{"formula": "Ba2SrLaO4", "sg": "P2/m", "xc": "DFT-r2SCAN", "nearest-neighbour La–O distance [Å]": 2.49, "nearest-neighbour Sr–O distance [Å]": 2.58, "nearest-neighbour Ba–O distance [Å]": 2.76}
{"formula": "Hf3Mn2Si3", "sg": "Cmcm", "xc": "DFT-r2SCAN", "nearest-neighbour Mn–Si distance [Å]": 2.34, "nearest-neighbour Hf–Si distance [Å]": 2.72}
{"formula": "Cs2NaCmCl6", "sg": "Fm-3m", "xc": "r2SCAN+rVV10", "minimum Cm–Cl interatomic distance [Å]": 2.68, "nearest-neighbour Na–Cl distance [Å]": 2.70, "nearest-neighbour Cs–Cl distance [Å]": 3.80}
{"formula": "LaMgCu4", "sg": "F-43m", "xc": "DFT-r2SCAN", "NN Cu–Cu separation [Å]": 2.53, "nearest-neighbour Mg–Cu distance [Å]": 3.04, "nearest-neighbour La–Cu distance [Å]": 3.05}